crystal & space group & case & theory & result \\
\hline
Sc5SbTe4 & I4/m & - & r2SCAN+rVV10 & elongation of the equilibrium morphology 1.02; equilibrium morphology flatness 1; area-weighted mean surface energy from the Wulff construction 0.63 J m-2; 5 nm particle formation energy -1.139 eV/atom; sphericity Ψ of the equilibrium particle shape 0.84 \\
orthorhombic SnPd$_{4}$Sb & Pnma, No. 62 & (011) facet & DFT (r2SCAN) & specific surface energy 0.94 J m-2 \\